[r2SCAN+rVV10] monoclinic ordered In0.75Al0.25N (Cm, #8): compression modulus = 157 GPa
[r2SCAN] orthorhombic Tm2NiSn6 (Cmmm, #65): compression modulus = 72 GPa
[r2SCAN+rVV10] KCu3S2 (P-3m1): compression modulus = 24 GPa
[r2SCAN] trigonal Ga2Al5 (P-3m1, #164): compression modulus = 84 GPa
[r2SCAN+U] monoclinic ZnNiP2O7 (P21/c, #14): compression modulus = 131 GPa
[r2SCAN] hexagonal Ni3In2Ga (P-6m2, #187): compression modulus = 126 GPa
[r2SCAN] tetragonal Pt2HfO6 (P42/mnm, #136): compression modulus = 246 GPa
[r2SCAN+U] tetragonal FeTiTaO6 (P42nm, #102): compression modulus = 227 GPa
[r2SCAN+rVV10] orthorhombic CdZnInOF5 (Pna21, #33): compression modulus = 64 GPa
[r2SCAN] tetragonal ScRh2In (I4/mmm, #139): compression modulus = 164 GPa
[r2SCAN] Ga2GeAs2 (R3m): compression modulus = 71 GPa
[r2SCAN] tetragonal Sr3LaSi8 (P-4m2, #115): compression modulus = 64 GPa
[r2SCAN] cubic ScIrSb (F-43m, #216): compression modulus = 136 GPa
[r2SCAN] Mo3Re2C4 (R3m): compression modulus = 377 GPa
[r2SCAN] orthorhombic YTc2 (Pnnm, #58): compression modulus = 156 GPa
[r2SCAN] tetragonal DyErNi3P3O (P4/nmm, #129): compression modulus = 133 GPa
[r2SCAN+U] triclinic Cu4ZnTa2SbO12 (P1, #1): compression modulus = 169 GPa
[r2SCAN] cubic SrMgNiH4 (P213, #198): compression modulus = 52 GPa
[r2SCAN] monoclinic La2Nd2O5 (C2/m, #12): compression modulus = 108 GPa
[r2SCAN] trigonal Cu2ZnGaSi2P3S3 (P31, #144): compression modulus = 91 GPa
[r2SCAN] tetragonal Ag2CdTiTe4 (I-42m, #121): compression modulus = 44 GPa
[r2SCAN] orthorhombic Ti3BN (Cmcm, #63): compression modulus = 211 GPa
[r2SCAN] orthorhombic ReRuOsB6 (Amm2, #38): compression modulus = 339 GPa
[r2SCAN] tetragonal Cs2AlTi2BO8 (I-42d, #122): compression modulus = 110 GPa